compound; symmetry; system; functional; remark; result
reaction SiH2Cl2* → SiH2Cl* + Cl* on Si-terminated IrSi(011) (axes b < a < c) precovered with 8.9 Cl per nm²; -; slab area 1.57 × 10⁻¹⁴ cm² per cell; RPBE//rev-vdW-DF2; "the layer rearranges into a higher form than its reference, and a lower one may exist; the clean surface's value is doubtful"; energy of the transition state less that on the clean surface, both relative to the gas 2.04 eV
NbB₂; P6/mmm; Ge replacing B (GeB); DFT-r2SCAN; -; "Bader charge of Ge -0.62 e; magnetic moment of Ge 0 μB; relaxation volume 11.7 Å³; shortest Ge-B distance 1.98 Å; shortest Ge-Nb distance 2.57 Å"
amorphous mixed oxide of indium, gallium and zinc in the atomic proportions 2:2:1; -; "hydroxyl's O at interstitial H (charge -1; with two electrons trapped on metals)"; r²SCAN ΔSCF; "a learned potential made the glass; some sites may ionize in a larger cell; some sites aren't minima in HSE06; some sites include a lasting rearrangement of the glass; most sites are probably less stable than at charge +1"; scatter (1σ) of the core-level O 1s binding-energy shift (over 33 sites) 0.49 eV
SiO₂(101) (α-cristobalite, 4.9 single silanols/nm²); -; "band of the Si-O stretch of OH bonded to Hf and Si (mixed with the torsion of OH bonded to Si; 2 modes per cell) at the reacting site before the step Hf-O-H* + SiH3(NiPr2) → Hf-O-SiH3* + HNiPr2 (earlier: HfCl4 binds at O-H and loses Cl as HCl, then H2O replaces the grafted group's Cl with OH, releasing HCl (three times)), computational cell 1.6 nm² in area"; DFT-PBEsol; such values missed their lab check in r2SCAN+rVV10; harmonic wavenumber (intensity-weighted mean) 846 cm-1